Within r²SCAN+SOC, Au2Sn intermetallic in I4/mmm, #139 is found to have a N(E) within ~0.2 eV of E_F of 0.285 states/eV per atom and an average Fermi velocity of 10.83 10⁵ m/s.
The (110) surface of V3SiC in Cmcm, #63 (11.5 Å film) was studied in HSE, where its N(E) within ~0.2 eV of E_F equals 0.453 states/eV per atom.